At the HSE06-D3(BJ)//r2SCAN+rVV10 with a ωB97M-V cluster correction level, the etch step Cl2(g) → Cl (held as an anion, near the surface but with no covalent bond to it) + Cl (on the site's neighbour Si and the site's own Si), with the surface's Si-Si (the named bond) parted (the first reaction of Cl2 near the Si-Si back bond of (*Ge)(*Si)SiCl2; once the site has reacted with 1 Cl2; Ge in place of one of the site's Si neighbours) on Si(100)-(2×1), with one Cl on each dimer atom (1.18 nm² cell) (remark: r2SCAN+rVV10 missed its lab check on barriers; another bond may react more easily; includes the strain of a crowded layer) shows a ΔE‡ relative to the adsorbed reactants of 1.14 eV, an energy of the transition state with respect to the infinitely separated reactants of 0.94 eV, a ΔE‡_rev of 0.33 eV and an overall Ea (max. rise from any state to a later state) of 1.14 eV.
According to DD-RSH-CAM, substitutional beryllium on the titanium site in cubic perovskite STO has a closest beryllium–oxygen distance, charge state +2 of 1.59 angstrom, a magnitude of the Be displacement from its lattice site for defect charge +2 of 0.81 angstrom, a closest beryllium–oxygen distance, charge state +1 of 1.60 angstrom, a magnitude of the Be displacement from its lattice site for defect charge +1 of 0.76 angstrom, a closest beryllium–oxygen distance, charge state -2 of 1.58 angstrom and a magnitude of the Be displacement from its lattice site for defect charge -2 of 0.84 angstrom.
According to HSE06-D3(BJ)//r2SCAN+rVV10, the ligand transfer Cl* + Si(CH3)3(NMe2) → NMe2* + SiCl(CH3)3, which hands NMe2 to a top Hf atom (originally bonded to 4 O and 3 Cl) on chlorinated monoclinic HfO2(-111), with 9.2 Cl per nm² (1.31 nm² cell) (remark: not checked against measurements; a far lower form of the product probably exists; includes the strain of a crowded layer; the product has a lower form) has a reaction energy from the separated reactants to the separated products of 1.51 eV and a product desorption energy of 0.56 eV.
At the DD-PBE0 on HSE06 geometries level, Mo on Zr's site in monoclinic ZrO2 [P21/c] (charge 0, spin 1, about C1 symmetry) shows a summed spin population Σρ(Mo) of 1.62 electrons, a summed spin population Σρ(O) of 0.33 electrons and a summed spin population Σρ(Zr) of 0.05 electrons.
According to harmonic transition-state theory on optB88-vdW//rev-vdW-DF2, the reaction Ni(CH2CHCH2)(Cp)* → Ni(CH2CHCH2)* + (Cp)* on Ni-terminated δ-Ni2Si(100) (axes b < a < c) precovered with 3.8 Cl per nm² (1.05 nm² cell) (remark: the same calculation in rev-vdW-DF2 missed its lab check on clean surfaces' barriers; the layer rearranges into a higher form than its reference, and a lower one may exist; close to its periodic image, so may depend on the cell's size; DFT didn't follow the whole path; may be too fast, as any rise to the separated fragments isn't counted) has a log₁₀ of the forward rate constant kf (s⁻¹) at 200 °C of 8.8, a log₁₀ of the forward rate constant kf (s⁻¹) at 300 °C of 9.6, a log₁₀ of the forward rate constant kf (s⁻¹) at 400 °C of 10.2 and a log10 of the reactive sticking probability at 300 °C, assuming no blocking by the layer of 0.0.
At the r2SCAN level, ruthenium metal (Ru) [Fm-3m] (stretched along [111] with all other stress components relaxed to a constant 8 GPa hydrostatic pressure, stress and strain in excess of their hydrostatic values) shows a stiffness of the softest long-wavelength acoustic mode at a tensile strain of 2.5% of 121.6 GPa.
At the harmonic transition-state theory on optB88-vdW//rev-vdW-DF2 level, the loss of one H atom from adsorbed Ir(CH2CHCH2)(CO)3 to the Ir(211) surface, leaving Ir(CH2CHCH)(CO)3* and H*, at a CH2CHCH2 precoverage of 2.2 per nm² (lateral cell area: 1.82 nm²) (remark: the same calculation in rev-vdW-DF2 missed its lab check on clean surfaces' barriers; may be too fast, as any rise to the separated fragments isn't counted) shows a log10 of the reactive sticking probability at 300 °C, assuming no blocking by the layer of 0.0.
According to r2SCAN + harmonic transition-state theory, I_i migration in hafnium mononitride (HfN) [Fm-3m] (ground state I on a N site with the N atom pushed out, 1 bar each of HI and H2, dilute limit, no compound formation) (remark: not checked against measurements; the lowest interstitial has a host atom off its site, which may take a high barrier to reach; the small cell strains the interstitial, raising its energy; the small cell strains the saddle, raising its energy; a lower path may have been missed; reaching this path from the most stable site may cost more) has a log10 permeability in atoms/(m·s) at 100 °C of -224.1, a log10 permeability in atoms/(m·s) at 400 °C of -116.7 and a log10 permeability in atoms/(m·s) at 800 °C of -66.7.
At the r2SCAN on HSE06 geometries level, substitutional gold on the tin site in tetragonal rutile stannic oxide (charge -1, spin 1, approx. D2h) (remark: the ground state is unsure) shows a summed spin population Σρ(Au) of 0.97 electrons, a summed spin population Σρ(O) of 0.99 electrons and a summed spin population Σρ(Sn) of 0.04 electrons.
According to PBEsol on rescaled r2SCAN geometries, interstitial N in RuTi [Pm-3m] (most stable site, N next to 2 Ru and 4 Ti, N taken from N2 gas) (remark: not checked against measurements) has a dissolution energy neglecting zero-point vibrations of -0.39 eV and a solution energy including r2SCAN zero-point energy of -0.37 eV.
At the transition-state theory on PBEsol with r2SCAN+rVV10's prefactor level, an isolated Pd adatom on fully H-terminated diamond(111), one H per top C atom (remark: the same calculation in r2SCAN+rVV10 missed its lab check on barriers; only a scale, as the barrier is under 3 kT) shows a rate constant k_hop(25 °C) per path, easiest direction of 8.5e+10 s⁻¹, a rate constant k_hop(100 °C) per path, easiest direction of 1.4e+11 s⁻¹, a rate constant k_hop(250 °C) per path, easiest direction of 2.4e+11 s⁻¹ and a rate constant k_hop(400 °C) per path, easiest direction of 3.3e+11 s⁻¹.
At the r2SCAN+rVV10 level, the ligand transfer O* + BF3 → O-BF2* + F*, which hands F to a top Si atom (originally bonded to 4 O) on amorphous SiO2 with 1.4 free OH groups per square nanometre (A = 1.45 nm² per surface cell) (remark: one patch of a glass that a learned potential made; the site is in a strained three-membered ring; the surface is metastable, as it has a lower form) shows a product-state length of the new F-Si bond of 1.60 angstrom and a product-state length of the new B-O bond of 1.34 angstrom.